PBE0@PBE run on beta-Si3N4 (P63/m), (0001) surface, 5.9 Å film finished: E_vac − E_CBM = 3.05 eV; vs experiment: Si3N4 (amorphous): electron affinity = 2.1 eV
LDA run on LuScO3 (P3m1), (11-20) surface, 5.1 Å film finished: IP = 4.52 eV
r²SCAN+D3(BJ) run on SnZnSe2 (R3m), sheet, 1 layer (remark: doubtful) finished: IP = 6.44 eV
MACE-MPA-0+D3(BJ) (machine-learned potential) run on LaYO3 (C2/m) finished: formation enthalpy = -3.69 eV/atom